Crystal  Symmetry  Theory  Result
orthorhombic Be6SiO8  Pmn2_1  Boltzmann equation in r2SCAN  coherence fraction κC/(κP + κC) at 300 K from r2SCAN BTE calculations 1.44 %; ratio of largest to smallest principal lattice thermal conductivity at 300 K from the phonon Boltzmann equation at the r²SCAN level 1.95; minimum over directions of the r2SCAN lattice thermal conductivity (LTC) at 300 K 55.3 W/(m·K); mean relative phonon linewidth at 300 K (BTE, r2SCAN) 0.25 %; average κL at 300 K (BTE, r2SCAN) 79.16 W/(m·K)
rhombohedral Co3AlO6  R-3  Boltzmann equation in r2SCAN  coherence fraction κC/(κP + κC) at 300 K from r2SCAN BTE calculations 0.61 %; ratio of largest to smallest principal lattice thermal conductivity at 300 K from the phonon Boltzmann equation at the r²SCAN level 1.04; lattice contribution to the thermal conductivity along the least conducting axis at 300 K, calculated by solving the BTE with the r²SCAN functional 49.62 W/(m·K); mean relative phonon linewidth at 300 K (BTE, r2SCAN) 0.37 %; average κL at 300 K (BTE, r2SCAN) 50.93 W/(m·K); isotropically averaged lattice contribution to the thermal conductivity for a crystallite size of 20 nm at 300 K (DFT, r2SCAN) 10.3 W/(m·K)